crystal; symmetry; functional; result
ThHf2N4; Cmcm; TASK; computed energy gap 0.3 eV
LiCu₃Sn₂O₆; #12; r2SCAN meta-GGA; cell volume per atom 12 Å3/atom
Na2LiNbSi4O12; P21; r2SCAN meta-GGA; "mass density 3.22 g/cc; energy relative to the most stable decomposition products 32 meV per atom; cohesive energy of the solid 5.96 eV/atom"
MgIrB; #180; r2SCAN meta-GGA; cell volume per atom 13 Å3/atom
Nb₄S₉; #156; r²SCAN+rVV10; E_form -1.0 eV/atom
Ag₄MgCd₈In₃Se₁₅I; #6; r2SCAN meta-GGA; "mass density 5.42 g/cc; energy relative to the most stable decomposition products 25 meV per atom; cohesive energy of the solid 2.80 eV/atom"
ordered Cd₀.₅Zn₀.₅GeN₂; #7; HSE06+D3; computed energy gap 2.9 eV
GaSi₄Te; #160; r²SCAN+D4; cell volume per atom 23 Å3/atom
tetragonal garnet calcium metagermanate; -; r²SCAN, averaged at 300 K, over all directions; avg. mh* 7.80 m_0
Ag₂HgGeTe₂S₂; #5; r²SCAN+rVV10; computed direct band gap 0.42 eV
ScSBr; #59; r²SCAN+rVV10; computed direct band gap 2.37 eV
K4Bi2Si2O7(CO3)2; R-3m; r²SCAN+rVV10; "splitting between the lowest and next conduction bands at the conduction band minimum 0.46 eV; smallest separation ΔE_min to the next band for near-edge hole states 0.10 eV; effective hole mass mh* along the direction of smallest mass 2.10 m_0; absolute VBM offset between spin channels 0.00 eV; separation ΔE between the top valence band and the next lower band at the hole band edge 0.10 eV"